[Boltzmann transport at a constant relaxation time (r2SCAN's bands fitted to HSE06's, with spin-orbit coupling)] KH (Fm-3m), temperature: 600, bands: hse06, doping: 20: Seebeck coefficient with 10²⁰ holes per cm³ at 600 K from the bands alone = 463 μV/K, conductivity mass with 10²⁰ holes per cm³ at 600 K = 2.14 mₑ, complexity factor with 10²⁰ holes per cm³ at 600 K = 7.9, peak power factor with holes at 600 K for 10 fs = 90.9 μW/(cm K²), peak power factor with holes at 600 K for 10 fs along the best axis = 90.9 μW/(cm K²), ratio of the best axis's peak power factor with holes at 600 K to the worst axis's at that doping = 1.0